Relaxed structures from a DFT study of interstitial H near the interface of ZrO2/SiO2 on Si(001)

They can include metastable forms and reference structures, such as a clean host or a free molecule. Learned potentials proposed many of the starting structures, and made any amorphous part.

A periodic cell (H5O130Si122Zr33, charge -1), relaxed in HSE06:
290
Lattice="10.8885 0 0 0 10.8885 0 1.0815 -0.3679 38.1182" pbc="T T T"
O 3.012 8.268 0.001
O 2.852 2.728 0.223
Si 4.028 3.854 0.319
O 8.309 8.115 0.274
Si 9.451 9.268 0.298
Si 1.995 7.055 0.39
Si 1.59 1.731 0.461
Si 7.185 6.976 0.531
Si 4.098 9.395 0.463
Si 7.499 1.795 0.593
Si 9.168 3.573 0.656
Si 0.235 8.147 1.569
Si 8.473 0.02 1.744
Si 2.82 0.055 1.659
Si 5.668 2.78 1.686
Si 3.016 5.466 1.741
Si 8.293 5.385 1.833
Si 5.623 8.197 1.785
Si 0.091 2.76 1.894
Si 4.266 1.381 3.011
Si 9.776 6.795 3.023
Si 1.519 9.528 3.03
Si 1.553 4.162 3.097
Si 7.026 9.575 3.08
Si 9.771 1.291 3.226
Si 6.915 4.102 3.192
Si 4.328 6.801 3.157
Si 5.621 0.028 4.414
Si 2.919 2.742 4.403
Si 2.901 8.188 4.414
Si 8.396 8.166 4.395
Si 8.339 2.705 4.468
Si 0.204 5.49 4.465
Si 0.246 10.832 4.522
Si 5.631 5.465 4.562
Si 1.596 1.372 5.811
Si 6.972 1.362 5.811
Si 4.239 4.08 5.831
Si 9.724 4.09 5.799
Si 1.557 6.844 5.808
Si 7.048 6.835 5.828
Si 4.275 9.541 5.789
Si 9.725 9.495 5.824
Si 8.353 -0.004 7.138
Si 2.941 0.016 7.182
Si 0.204 2.726 7.154
Si 5.625 2.728 7.164
Si 8.382 5.447 7.186
Si 2.899 5.472 7.159
Si 5.652 8.189 7.16
Si 11.084 8.156 7.189
Si 4.304 1.375 8.548
Si 9.706 1.36 8.5
Si 1.551 4.113 8.512
Si 6.988 4.08 8.52
Si 4.285 6.808 8.516
Si 1.561 9.527 8.522
Si 7.019 9.543 8.525
Si 9.734 6.804 8.56
Si 11.045 -0.025 9.849
Si 5.686 0.019 9.889
Si 8.335 2.705 9.874
Si 2.944 2.783 9.855
Si 5.638 5.443 9.883
Si 11.088 5.439 9.905
Si 2.942 8.18 9.88
Si 8.357 8.172 9.898
Si 1.55 1.379 11.089
Si 9.67 4.085 11.216
Si 1.575 6.817 11.237
Si 6.98 6.811 11.245
Si 4.351 9.53 11.222
Si 7.015 1.354 11.309
Si 4.306 4.101 11.292
Si 9.694 9.533 11.286
Si 2.964 0.09 12.41
Si 11.042 2.65 12.445
Si 2.956 5.512 12.622
Si 8.331 5.461 12.601
Si 11.097 8.168 12.595
Si 8.316 -0.047 12.716
Si 5.666 2.726 12.677
Si 5.676 8.172 12.658
Si 1.511 4.039 13.714
Si 1.668 9.604 13.74
Si 9.77 1.319 13.942
Si 4.266 1.311 13.95
Si 7.006 4.113 14.047
Si 9.721 6.819 13.962
Si 4.254 6.901 14.072
Si 6.997 9.471 14.182
Si 2.603 2.522 15.076
Si 10.921 5.172 15.086
Si 0.553 0.177 15.155
Si 8.709 2.952 15.219
Si 3.273 8.762 15.212
Si 5.082 10.392 15.246
Si 5.852 5.748 15.349
Si 8.237 7.845 15.512
O 1.552 1.387 15.599
O 9.825 4.075 15.669
O 7.052 6.763 15.772
H 0.817 5.789 16.175
O 3.008 3.368 16.397
O 8.159 2.184 16.546
O 11.186 10.22 16.534
H 5.35 -0.072 16.649
O 2.474 8.628 16.663
O 5.15 5.368 16.76
O 8.887 8.089 17.003
Si 1.276 9.347 17.514
Si 2.563 3.405 17.956
O 6.456 3.49 17.96
O 10.021 5.929 18.036
Si 7.866 2.696 18.061
O 1.055 4.021 18.097
Si 5.32 4.617 18.177
O 11.227 8.243 18.214
Si 9.784 7.516 18.252
O 2.618 1.904 18.509
O 9.221 3.491 18.491
O 3.816 4.194 18.64
O 1.963 10.267 18.639
Si 10.487 4.51 18.691
O 7.535 1.477 19.032
O 5.945 5.54 19.343
Si 2.048 0.76 19.479
O 9.068 7.782 19.697
O 11.441 1.24 19.894
O 6.683 10.074 20.027
Si 7.563 0.522 20.333
O 10.699 4.719 20.259
O 9.153 0.213 20.55
O 2.969 0.587 20.78
Si 6.381 5.167 20.869
Si 10.432 0.999 21.117
O 7.818 4.489 21.105
Si 9.206 7.985 21.316
Zr 5.969 8.783 21.349
O 5.274 4.138 21.484
O 6.381 6.62 21.582
O 4.114 8.175 21.636
O 7.079 1.194 21.709
O 3.222 5.736 21.72
O 10.351 8.947 21.762
O 10.053 2.377 21.939
Zr 9.696 4.434 21.889
O 9.323 6.552 22.114
O 7.852 8.536 22.093
O 2.837 3.15 22.157
Si 3.88 4.361 22.238
O 1.578 7.718 22.22
O 11.185 0.289 22.365
Si 3.056 7.204 22.37
Zr 3.118 1.046 22.697
O 5.417 10.197 22.67
O 11.271 4.771 23.195
Zr 0.757 9.233 23.229
Zr 7.579 6.634 23.424
O 2.687 9.992 23.365
Zr 6.58 0.825 23.612
O 4.815 1.829 23.601
O 1.663 1.808 23.818
O 3.867 4.56 23.893
O 6.463 5.005 23.938
Zr 10.469 1.544 24.038
O 8.852 4.855 24.001
O 3.426 7.236 24.018
O 8.436 1.966 24.095
O 5.902 7.617 24.137
Zr 1.859 3.83 24.223
Zr 4.465 9.238 24.329
Zr 10.441 6.022 24.78
O 8.778 7.431 24.842
O 11.492 7.856 24.782
O 10.739 10.639 24.826
O 6.33 10.116 24.988
Zr 7.499 3.599 25.141
Zr 5.025 5.928 25.083
O 11.014 3.049 25.33
O 3.884 0.208 25.366
O 1.406 5.485 25.472
O 6.529 1.699 25.559
Zr 4.5 2.225 25.815
O 2.684 3.067 25.971
O 5.577 4.018 26.07
O 3.666 8.664 26.124
Zr 2.119 7.29 26.175
O 6.736 6.282 26.423
O 3.739 6.001 26.619
O 8.704 9.79 26.561
O 9.886 5.977 26.677
Zr 8.413 7.58 26.878
Zr 10.602 10.438 26.912
Zr 6.84 10.551 26.889
O 7.986 3.745 27.03
O 1.563 0.787 27.066
O 1.351 9.139 27.074
Zr 3.157 10.414 27.145
O 9.986 1.464 27.167
Zr 0.981 2.704 27.262
O 4.532 1.301 27.587
H 5.058 9.857 27.635
O 6.928 8.708 27.819
Zr 6.538 4.987 28.017
O 10.056 7.92 28.13
O 7.231 1.137 28.242
O 1.866 6.836 28.198
O 10.4 3.895 28.339
Zr 8.88 2.471 28.512
O 2.259 3.773 28.467
O 4.926 3.882 28.709
Zr 3.421 5.479 28.662
O 8.128 6.121 28.669
Zr 10.054 5.856 28.86
O 5.201 6.556 28.93
O 10.638 10.333 29.018
O 2.835 9.676 29.145
Zr 0.865 8.53 29.162
Zr 5.572 1.936 29.32
O 7.293 3.438 29.544
Zr 5.736 8.488 29.452
O 0.889 1.885 29.573
O 5.434 -0.241 29.9
O 3.726 1.591 30.137
O 11.065 6.964 30.295
O 9.212 1.839 30.414
Zr 2.321 3.006 30.377
O 2.846 5.153 30.535
O 7.278 8.248 30.554
Zr 10.866 0.492 30.754
Zr 3.641 10.449 30.768
O 9.552 4.619 30.966
O 4.491 8.589 31.141
O 11.758 9.385 31.078
O 5.839 2.553 31.443
Zr 7.898 3.26 31.544
O 1.92 0.879 31.827
O 1.062 3.721 31.89
Si 7.659 8.452 32.099
Si 10.576 4.514 32.193
O 3.506 3.449 32.258
O 7.087 4.96 32.286
O 9.133 7.912 32.348
Zr 11.117 7.906 32.323
O 2.415 7.257 32.442
O 9.863 0.115 32.476
O 7.432 9.997 32.506
Zr 2.509 5.232 32.642
Si 4.814 2.643 32.697
O 7.825 1.754 32.827
O 11.211 5.856 32.816
O 3.189 9.882 32.948
O 6.518 7.621 32.984
Si 8.393 0.279 33.108
O 4.221 1.17 33.086
Zr 4.079 8.001 33.14
Si 2.713 0.515 33.208
O 4.744 5.979 33.167
O 9.81 3.619 33.339
Si 6.388 5.971 33.295
O 5.413 3.326 34.061
O 11.153 8.729 34.146
O 1.904 0.82 34.538
O 2.415 5.252 34.614
O 8.244 0.097 34.737
O 7.19 5.85 34.721
Si 9.995 3.461 34.975
O 3.42 7.656 35.028
O 11.514 2.913 35.363
O 8.81 2.516 35.503
O 9.251 7.467 35.483
O 3.484 2.546 35.583
Si 5.106 2.807 35.578
O 9.622 4.918 35.561
Si 2.445 6.5 35.631
Si 10.741 8.149 35.576
O 6.204 1.595 35.739
Si 1.953 1.971 35.677
Si 8.47 6.067 35.695
Si 7.814 1.261 35.761
O 11.832 7.024 35.964
O 5.428 3.798 36.844
O 10.776 9.228 36.83
O 1.872 1.258 37.137
O 2.87 5.915 37.1
O 7.833 6.02 37.196
O 8.142 0.787 37.269
H 5.831 9.602 37.377
H 10.744 3.638 37.456

A periodic cell (H5O130Si122Zr33, net moment 1 μB), relaxed in HSE06:
290
Lattice="10.8885 0 0 0 10.8885 0 1.0815 -0.3679 38.1182" pbc="T T T"
O 2.87 2.715 0.181
O 8.329 8.107 0.24
Si 4.046 3.84 0.309
Si 9.473 9.258 0.296
Si 1.608 1.721 0.441
Si 2.01 7.041 0.398
Si 7.21 6.967 0.522
Si 4.108 9.379 0.456
Si 7.518 1.793 0.599
Si 9.184 3.566 0.65
Si 2.832 0.044 1.649
Si 0.25 8.136 1.573
Si 8.488 0.008 1.74
Si 5.68 2.77 1.685
Si 3.034 5.45 1.738
Si 8.31 5.378 1.829
Si 5.639 8.184 1.773
Si 0.112 2.749 1.879
Si 4.276 1.37 3.008
Si 9.789 6.785 3.026
Si 1.533 9.521 3.029
Si 1.567 4.148 3.094
Si 7.039 9.563 3.075
Si 9.788 1.283 3.218
Si 6.929 4.095 3.188
Si 4.345 6.79 3.153
Si 5.633 0.017 4.411
Si 2.931 2.73 4.404
Si 2.917 8.178 4.411
Si 8.407 8.157 4.397
Si 8.354 2.696 4.463
Si 0.218 5.478 4.465
Si 0.258 10.825 4.522
Si 5.645 5.456 4.563
Si 1.608 1.363 5.814
Si 6.984 1.354 5.808
Si 4.252 4.071 5.832
Si 9.736 4.081 5.8
Si 1.57 6.835 5.808
Si 7.059 6.827 5.831
Si 4.287 9.532 5.79
Si 9.736 9.488 5.825
Si 8.362 -0.012 7.141
Si 2.952 0.007 7.185
Si 0.214 2.717 7.158
Si 5.638 2.719 7.165
Si 8.394 5.438 7.188
Si 2.91 5.462 7.162
Si 0.206 8.148 7.19
Si 5.662 8.18 7.164
Si 9.716 1.351 8.504
Si 1.56 4.105 8.518
Si 6.999 4.072 8.525
Si 4.293 6.8 8.52
Si 1.57 9.518 8.526
Si 7.026 9.537 8.531
Si 4.313 1.369 8.552
Si 9.744 6.796 8.564
Si 5.691 0.013 9.897
Si 11.055 -0.032 9.856
Si 8.346 2.697 9.881
Si 2.952 2.774 9.864
Si 5.646 5.435 9.887
Si 11.096 5.431 9.913
Si 2.95 8.171 9.886
Si 8.365 8.166 9.904
Si 1.557 1.37 11.102
Si 9.682 4.074 11.226
Si 1.582 6.81 11.246
Si 6.985 6.806 11.249
Si 4.351 9.526 11.23
Si 7.023 1.348 11.316
Si 4.313 4.095 11.3
Si 9.703 9.527 11.294
Si 2.963 0.077 12.431
Si 11.056 2.643 12.464
Si 2.963 5.506 12.634
Si 8.335 5.453 12.602
Si 11.105 8.162 12.605
Si 8.325 -0.052 12.725
Si 5.671 2.718 12.685
Si 5.677 8.169 12.662
Si 1.526 4.031 13.739
Si 1.664 9.596 13.772
Si 4.272 1.304 13.963
Si 9.775 1.313 13.96
Si 9.725 6.807 13.962
Si 7.007 4.113 14.053
Si 4.25 6.909 14.082
Si 6.999 9.466 14.184
Si 2.615 2.508 15.102
Si 10.927 5.168 15.095
Si 0.552 0.172 15.19
Si 8.714 2.958 15.22
Si 3.272 8.766 15.249
Si 5.848 5.755 15.347
Si 5.09 10.387 15.261
Si 8.237 7.835 15.502
O 1.558 1.379 15.624
O 9.831 4.073 15.691
O 7.055 6.756 15.793
H 0.821 5.787 16.186
O 3.024 3.314 16.452
O 8.157 2.199 16.555
O 11.2 10.242 16.592
H 5.367 -0.074 16.661
O 2.486 8.652 16.717
O 5.12 5.391 16.757
O 8.902 8.086 16.992
Si 1.283 9.364 17.569
Si 2.572 3.378 18.003
O 6.466 3.547 17.962
O 10.037 5.923 18.037
Si 7.853 2.719 18.056
O 1.058 3.989 18.138
Si 5.303 4.646 18.169
Si 9.783 7.511 18.241
O 11.217 8.256 18.259
O 9.214 3.486 18.531
O 2.651 1.904 18.63
O 3.815 4.207 18.666
Si 10.489 4.504 18.694
O 1.966 10.264 18.725
O 7.462 1.506 19.021
O 5.917 5.577 19.346
Si 2.063 0.751 19.58
O 9.011 7.742 19.677
O 11.45 1.244 19.968
O 6.644 10.086 20.022
Si 7.526 0.545 20.305
O 10.684 4.745 20.271
O 9.118 0.249 20.495
O 2.94 0.57 20.918
Si 6.347 5.197 20.863
Si 10.374 1.021 21.124
O 7.789 4.548 21.151
Si 9.167 7.99 21.279
Zr 5.943 8.805 21.337
O 5.252 4.159 21.491
O 6.32 6.648 21.59
O 7.067 1.194 21.701
O 3.201 5.747 21.736
O 10.328 8.956 21.665
O 10.01 2.409 21.945
Zr 9.686 4.463 21.886
O 4.1 8.216 21.922
O 9.29 6.591 22.147
O 7.813 8.56 22.075
O 2.816 3.132 22.199
Si 3.848 4.35 22.225
O 1.502 7.684 22.222
O 11.01 0.278 22.42
Si 2.971 7.182 22.433
O 5.379 10.249 22.64
Zr 3.152 1.03 22.845
O 11.254 4.813 23.214
Zr 0.665 9.23 23.196
O 2.56 9.947 23.346
Zr 7.541 6.64 23.411
Zr 6.571 0.844 23.598
O 4.91 1.947 23.625
O 1.586 1.808 23.819
O 3.833 4.56 23.886
Zr 10.412 1.545 24.039
O 8.825 4.869 24.024
O 6.451 5.032 24.01
O 8.394 1.984 24.089
O 3.289 7.192 24.103
O 5.819 7.586 24.137
Zr 1.817 3.821 24.225
Zr 4.405 9.202 24.215
Zr 10.403 6.026 24.811
O 11.41 7.853 24.763
O 8.658 7.427 24.906
O 10.62 10.639 24.858
Zr 4.912 5.9 25.032
O 6.245 10.145 24.979
O 3.737 0.3 25.1
Zr 7.465 3.585 25.149
O 10.972 3.097 25.33
O 1.357 5.509 25.526
O 6.56 1.691 25.628
Zr 4.462 2.156 25.812
O 2.66 3.1 25.985
Zr 2.096 7.353 26.127
O 3.688 8.768 26.111
O 5.596 4.102 26.158
O 6.498 6.513 26.545
O 3.723 6.082 26.625
O 9.821 6.076 26.721
O 8.618 9.788 26.689
Zr 6.765 -0.188 26.856
Zr 8.414 7.673 26.927
Zr 10.542 10.484 26.925
O 1.464 0.832 27.014
O 7.992 3.828 27.026
H 6.013 7.252 26.964
O 1.267 9.162 27.008
Zr 3.066 10.535 27.001
O 9.939 1.521 27.167
Zr 0.94 2.778 27.233
O 4.828 0.773 27.488
O 6.459 8.845 27.708
Zr 6.466 4.853 28.078
O 1.862 6.888 28.18
O 9.992 7.985 28.182
O 7.303 1.167 28.311
O 10.397 3.974 28.329
O 2.257 3.801 28.447
Zr 8.906 2.532 28.547
Zr 3.341 5.513 28.634
O 8.036 6.211 28.632
O 4.901 3.675 28.701
Zr 9.968 5.908 28.906
O 5.21 6.423 28.967
O 2.828 9.675 28.998
O 10.648 10.371 29.037
Zr 0.876 8.563 29.132
Zr 5.618 1.821 29.363
O 0.898 1.926 29.552
O 7.316 3.499 29.559
Zr 5.785 8.368 29.588
O 5.426 10.51 29.891
O 3.714 1.492 29.999
Zr 2.376 2.996 30.341
O 11.065 7.008 30.278
O 9.25 1.89 30.436
O 2.866 5.158 30.516
O 7.406 8.238 30.563
Zr 3.571 10.362 30.681
Zr 10.91 0.523 30.757
O 9.578 4.66 30.939
O 1.003 9.404 31.047
O 4.425 8.488 31.083
O 5.881 2.477 31.421
Zr 7.943 3.26 31.579
O 1.976 0.89 31.787
O 1.1 3.709 31.852
Si 7.743 8.438 32.13
O 3.572 3.433 32.189
Si 10.619 4.519 32.155
O 7.093 4.949 32.268
Zr 11.201 7.916 32.324
O 9.21 7.895 32.381
O 9.904 0.107 32.455
O 2.444 7.241 32.462
O 7.487 9.982 32.51
Zr 2.555 5.21 32.64
Si 4.86 2.619 32.686
O 7.863 1.738 32.825
O 11.267 5.852 32.78
O 3.225 9.871 32.894
O 6.556 7.612 32.953
Si 8.44 0.268 33.117
O 4.263 1.161 33.085
Si 2.763 0.508 33.176
O 4.773 5.981 33.161
Zr 4.093 7.992 33.18
O 9.826 3.623 33.285
Si 6.416 5.965 33.292
O 5.447 3.326 34.036
O 11.204 8.73 34.136
O 1.936 0.805 34.497
O 2.455 5.234 34.6
O 8.296 0.088 34.738
O 7.224 5.849 34.703
Si 10.024 3.456 34.939
O 3.437 7.634 35.026
O 11.543 2.901 35.301
O 3.511 2.536 35.535
O 8.833 2.518 35.453
O 9.66 4.92 35.506
O 9.279 7.471 35.45
Si 1.981 1.956 35.647
Si 5.135 2.797 35.563
Si 2.459 6.47 35.64
Si 10.77 8.147 35.569
O 6.236 1.585 35.697
Si 8.509 6.066 35.682
Si 7.846 1.262 35.754
O 11.845 6.997 35.925
O 5.453 3.784 36.825
O 10.817 9.215 36.82
O 1.895 1.251 37.103
O 2.879 5.897 37.101
O 7.876 6.003 37.175
O 8.172 0.805 37.257
H 10.739 3.616 37.434
H 5.837 9.585 37.365
O 4.105 7.882 38.1
